DFT results

DFT (r2SCAN) predicts that AlN3Sc2 [P-3m1, #164] has a theoretical minimum vertical band gap of 2.265 eV. B1WC gives Lu2O6TiZn [R-3, #148] (keeping the La2ZnTiO6 lattice) a theoretical minimum vertical band gap of 4.705 eV.